Computed values

We ran DD-PBE0 on HSE06 geometries on a vacancy of O next to a vacancy of O in cubic Y2O3 (Ia-3) (charge +1, spin 1/2, about C2 symmetry, nucleus: Y with 5 O at 2.22 to 2.32 Å, 4.19 Å from the atom with the most spin, mean of 2 alike) (remark: hardly checked against measurements for such a metal; the orbital term is left out, and may be large; the isotropic part lacks core polarization) and found that its isotropic HFCC of ⁸⁹Y is -38.0 MHz and its anisotropic ⁸⁹Y hyperfine parameter b (A∥ = a + 2b) is -2.30 MHz.